[r²SCAN with HSE06 band edges] monoclinic BaGa2Ge2O8 [P2_1/c], magnesium incorporated on the gallium sublattice, site 4e at 0.43 0.08 0.73 (remark: further charges may be stable): unpaired electrons (charge 0) = 1, unpaired electrons (charge -1) = 0.00
[r²SCAN with HSE06 band edges] triclinic Fe3Al2Si3 [P-1], phosphorus incorporated on the silicon sublattice, site 2i at 0.18 0.98 0.89: unpaired electrons (charge +1) = 0.00, unpaired electrons (charge 0) = 1